With r²SCAN ΔSCF on r²SCAN+rVV10 geometries, we obtain for an F atom (bonded to N; one of 3 alike) of intact adsorbed NF3 on adsorbate-free Co(0001) (at a coverage of 1.19/nm²) (remark: its lab check passed, but had no case like this; at best metastable, as a reacted form is lower) a F 1s core-level binding energy (CLBE, Fermi-level reference, aligned to one measured peak) of 685.70 eV. Calculations on an F atom (bonded to S, and to Zr of the surface) of intact adsorbed SF6 on hydroxylated monoclinic ZrO2(-111), with 4.5 bridging OH per nm² (coverage 0.75 per nm²) with PBEsol ΔSCF on r²SCAN+rVV10 geometries (remark: its lab check passed, but had no case like this; less sure, as electrons probably drifted into a level that the hole pulls down) yield a binding energy Eb of the fluorine 1s level with respect to the vacuum level of the surface without adsorbates (calibrated to one measured line) of 693.55 eV. Calculations on an F atom (bonded to Ti; one of 2 alike) of intact adsorbed TiF4 on O(2×2)/Ru(0001) surface with hcp-site O at 1/4 ML coverage (at a coverage of 0.99/nm²) with RPBE ΔSCF on r²SCAN+rVV10 geometries (remark: its lab check passed, but had no case like this; a bond of the surface opens) yield a F 1s core-level binding energy (CLBE, Fermi-level reference, aligned to one measured peak) of 683.51 eV. With HSE06 ΔSCF on r²SCAN+rVV10 geometries, we obtain for an F atom (in ClF, which has no bond to the surface; bonded to Cl; accepting an H bond from O) of reacted ClF3 (split into ClF (with no bond to the surface) and 2 × F (on Ge)) on Ge(100)-(2×1) slab with one OH at the same end of every dimer in a row and one H at the opposite end (at a coverage of 0.78/nm²) (remark: other products may be lower; less sure, as electrons probably drifted into a level that the hole pulls down; a charge-transfer final state, so the main line may lie higher) a binding energy Eb of the fluorine 1s level with respect to the vacuum level of the surface without adsorbates (calibrated to one measured line) of 689.85 eV. With r²SCAN ΔSCF on r²SCAN+rVV10 geometries, we obtain for an F atom (in F3S; bonded to S; F-S 1.75 Å; one of 2 alike) of reacted SF6 (split into F3S (on Ge), F (on Ge) and 2 × F (on Si)) on adsorbate-free (100) surface of Si₀.₅Ge₀.₅ with p(2×2)-ordered tilted dimers (at a coverage of 0.82/nm²) (remark: its lab check passed, but had no case like this; one random arrangement of the alloy; other products may be lower) a binding energy Eb of the fluorine 1s level with respect to the vacuum level of the surface without adsorbates (calibrated to one measured line) of 689.05 eV. With r²SCAN ΔSCF on r²SCAN+rVV10 geometries, we obtain for a surface F atom (bonded to Al, and to Hf of the adsorbate; 0.2 Å below the adsorbate-free surface's top heavy atom; one of 2 alike) beside intact adsorbed Hf(NMe2)4 on AlN(0001), with three F for every four top Al atoms (coverage 1.00 per nm²) (remark: its lab check passed, but had no case like this; the slab has an unscreened polarization field; partly dissociated, with a bond stretched by over 18%; the slab's own field lowers the top's lines by roughly 0.55 eV against the substrate's; a bond of the surface opens) a binding energy Eb of the fluorine 1s level with respect to the vacuum level of the surface without adsorbates (calibrated to one measured line) of 692.29 eV. Calculations on an F atom (bonded to Ta of the surface) of reacted CF (split into C (on N and Ta) and F (on Ta)) on clean (100) facet of the cubic polymorph of TaN (distorted structure) (at a coverage of 0.65/nm²) with r²SCAN ΔSCF on r²SCAN+rVV10 geometries (remark: its lab check passed, but had no case like this; the thin slab distorts; the surface is metastable, as it has a lower form; the slab is probably too thin, so it may be 0.4 eV off; other products may be lower) yield a F 1s core-level binding energy (CLBE, Fermi-level reference, aligned to one measured peak) of 684.30 eV. Calculations on an F atom (bonded to B; one of 2 alike) of intact adsorbed BF3 on bare GaN(10-10) (coverage 1.01 per nm²) with HSE06 ΔSCF on r²SCAN+rVV10 geometries (remark: its lab check passed, but had no case like this; partly dissociated, with a bond stretched by over 18%) yield a binding energy Eb of the fluorine 1s level with respect to the vacuum level of the surface without adsorbates (calibrated to one measured line) of 690.41 eV. Calculations on an F atom (in F3Ti; bonded to Ti; one of 3 alike) of the adsorbed product of the step O-H* + TiF4 → O-TiF3* + HF on hydroxylated anatase TiO2(001), with 4.7 terminal OH per nm² (coverage 0.78 per nm²) with PBEsol ΔSCF on r²SCAN+rVV10 geometries (remark: its lab check passed, but had no case like this; the real surface's full reconstruction is left out; the product may have lower forms) yield a binding energy Eb of the fluorine 1s level with respect to the vacuum level of the surface without adsorbates (calibrated to one measured line) of 690.02 eV. With HSE06 ΔSCF on r²SCAN+rVV10 geometries, we obtain for an F atom (bonded to Hf; one of 4 alike) of intact adsorbed HfF4 on OSiMe3- and OH-terminated amorphous SiO₂ (2.1 and 2.1 per nm², respectively) (at a coverage of 0.69/nm²) (remark: its lab check passed, but had no case like this; one small patch, and a learned potential made the glass; the surface is metastable, as it has a lower form) a binding energy Eb of the fluorine 1s level with respect to the vacuum level of the surface without adsorbates (calibrated to one measured line) of 689.54 eV. With PBEsol ΔSCF on r²SCAN+rVV10 geometries, we obtain for an F atom (in F5Mo; bonded to Mo; F-Mo 1.84 Å; one of 3 alike) of reacted MoF6 (split into F5Mo (on O and Y) and F (on Y)) on bare (111) slab of bixbyite-phase Y₂O₃ (at a coverage of 0.52/nm²) (remark: its lab check passed, but had no case like this; other products may be lower; less sure, as electrons probably drifted into a level that the hole pulls down) a binding energy Eb of the fluorine 1s level with respect to the vacuum level of the surface without adsorbates (calibrated to one measured line) of 690.15 eV. With PBEsol ΔSCF on r²SCAN+rVV10 geometries, we obtain for a surface F atom (bonded to 3 Zn; 3.0 Å below the adsorbate-free surface's top heavy atom; one of 2 alike) beside reacted BCl3 (split into BCl2 (on O) and Cl (on Zn)) on wurtzite ZnO(10-10) bearing 11.9 F per nm² after fluorination (at a coverage of 0.75/nm²) (remark: its lab check passed, but had no case like this; the surface is metastable, as it has a lower form; other products may be lower) a binding energy Eb of the fluorine 1s level with respect to the vacuum level of the surface without adsorbates (calibrated to one measured line) of 690.93 eV. Calculations on an added F atom (bonded to 1 Si at 1.67 Å; 1.5 Å into the amorphous SiO2 from the interface) at an O vacancy with added 2 F (charge -2; 0.2 Å into the amorphous SiO2 from the interface) in a stack of monoclinic HfO2(001) on amorphous SiO2 with HSE06 ΔSCF (remark: atoms' shifts narrowly missed their lab check; one small model of the interface; atoms move off their sites) yield a core-level F 1s binding energy (from the valence band maximum of monoclinic HfO2, calibrated to one measured line) of 680.11 eV. Calculations on an F atom (bonded to Ta) of intact adsorbed TaF5 on clean (100) surface of TiN (at a coverage of 0.86/nm²) with RPBE ΔSCF on r²SCAN+rVV10 geometries (remark: its lab check passed, but had no case like this) yield a F 1s core-level binding energy (CLBE, Fermi-level reference, aligned to one measured peak) of 684.87 eV. With LAK ΔSCF on r²SCAN geometries, we obtain for an added F atom (bonded to 1 Al at 1.90 Å and 4 Ti at 2.13 to 2.17 Å; 4.1 Å into the electrode from the electrode's outer plane) at interstitial F (4.1 Å into the electrode from the electrode's outer plane) in a stack of m-HfO₂(001) between two Ti₃AlC(001) contacts (remark: atoms' shifts narrowly missed their lab check; one small model of the interface; the stack's own moments are left out) a F 1s XPS peak position in binding energy (EF = 0, calibrated to one measured peak) of 687.48 eV. Calculations on an F atom (bonded to 3 Mo of the surface; one of 2 alike) of reacted ClF3 (split into Cl (on Mo) and 3 × F (on Mo)) on 0.5 ML O(3-fold hollow)/Mo(110)-(2×1) (at a coverage of 0.89/nm²) with r²SCAN ΔSCF on r²SCAN+rVV10 geometries (remark: its lab check passed, but had no case like this; other products may be lower) yield a F 1s core-level binding energy (CLBE, Fermi-level reference, aligned to one measured peak) of 684.52 eV. Calculations on a surface F atom (bonded to 3 Hf; 3.5 Å below the adsorbate-free surface's top heavy atom; one of 2 alike) beside intact adsorbed AlEt3 on fluorinated monoclinic HfO2(-111), with 18.3 F per nm² (coverage 0.76 per nm²) with r²SCAN ΔSCF on r²SCAN+rVV10 geometries (remark: its lab check passed, but had no case like this; the surface is metastable, as it has a lower form; partly dissociated, with a bond stretched by over 18%; a bond of the surface opens) yield a binding energy Eb of the fluorine 1s level with respect to the vacuum level of the surface without adsorbates (calibrated to one measured line) of 692.90 eV. Calculations on an F atom (bonded to Ta; F-Ta 1.86 Å; one of 2 alike) of intact adsorbed TaF5 on bare NiSi (010) substrate (Pnma axes, b < a, c) (at a coverage of 0.89/nm²) with PBEsol ΔSCF on r²SCAN+rVV10 geometries (remark: its lab check passed, but had no case like this; the thin slab distorts; the surface is metastable, as it has a lower form; partly dissociated, with a bond stretched by over 18%; at best metastable, as a reacted form is lower) yield a F 1s core-level binding energy (CLBE, Fermi-level reference, aligned to one measured peak) of 684.95 eV. Calculations on an F atom (bonded to 3 La of the surface) of reacted ClF3 (split into ClF2 (on La) and F (on La)) on hydroxylated hexagonal La₂O₃(0001) (10.0 OH/nm²) (at a coverage of 0.83/nm²) with r²SCAN ΔSCF on r²SCAN+rVV10 geometries (remark: its lab check passed, but had no case like this; one of several forms of this termination; the surface is metastable, as it has a lower form; other products may be lower; a little less sure, as it converged slowly) yield a binding energy Eb of the fluorine 1s level with respect to the vacuum level of the surface without adsorbates (calibrated to one measured line) of 687.49 eV. With HSE06 ΔSCF on r²SCAN+rVV10 geometries, we obtain for an F atom (bonded to Si, and to Si of the surface; one of 2 alike) of intact adsorbed SiF4 on bare (0001) face of beta-Si₃N₄ (at a coverage of 0.67/nm²) (remark: its lab check passed, but had no case like this; the surface is metastable, as it has a lower form; partly dissociated, with a bond stretched by over 18%; at best metastable, as a reacted form is lower) a binding energy Eb of the fluorine 1s level with respect to the vacuum level of the surface without adsorbates (calibrated to one measured line) of 693.49 eV. Calculations on an added F atom (bonded to 1 Al at 1.81 Å and 1 W at 2.06 Å with an angle of 126°; 1.8 Å into the amorphous Al2O3 from the electrode's outer plane) at F on O's site (1.8 Å into the amorphous Al2O3 from the electrode's outer plane) in a stack of amorphous Al2O3 between W(110) electrodes with 6.2 more O per nm² with PBEsol ΔSCF on r²SCAN geometries (remark: atoms' shifts narrowly missed their lab check; one small model of the interface; the stack has a lower, rebuilt form; includes a wider rearrangement of the stack; atoms move off their sites; the oxide's binding energies are probably too high) yield a F 1s XPS peak position in binding energy (EF = 0, calibrated to one measured peak) of 685.66 eV. With r²SCAN ΔSCF on r²SCAN+rVV10 geometries, we obtain for an F atom (in F5W; bonded to W, and to Al of the surface; F-W 2.12 Å, F-surface Al 1.78 Å) of reacted WF6 (split into F5W (on Al and O) and F (on Al)) on bare non-crystalline Al₂O₃ (at a coverage of 0.90/nm²) (remark: its lab check passed, but had no case like this; one small patch, and a learned potential made the glass; other products may be lower; less sure, as electrons probably drifted into a level that the hole pulls down) a binding energy Eb of the fluorine 1s level with respect to the vacuum level of the surface without adsorbates (calibrated to one measured line) of 692.68 eV. Calculations on an F atom (bonded to 2 Al of the surface) of reacted NF3 (split into N (on Al) and 3 × F (on Al)) on adsorbate-free Al(111) (at a coverage of 0.91/nm²) with RPBE ΔSCF on r²SCAN+rVV10 geometries (remark: its lab check passed, but had no case like this; other products may be lower) yield a F 1s core-level binding energy (CLBE, Fermi-level reference, aligned to one measured peak) of 685.88 eV. With RPBE ΔSCF on r²SCAN+rVV10 geometries, we obtain for an F atom (bonded to P; one of 3 alike) of intact adsorbed PF3 on adsorbate-free Cu(111) (at a coverage of 1.14/nm²) (remark: its lab check passed, but had no case like this) a F 1s core-level binding energy (CLBE, Fermi-level reference, aligned to one measured peak) of 687.01 eV.